SrSbAs (space group P21/m, no. 11) by r2SCAN+rVV10 → magnetization M 0.00 μB/atom
scheelite NaReO4 by GGA-PBE → magnetization M 0.00 μB/atom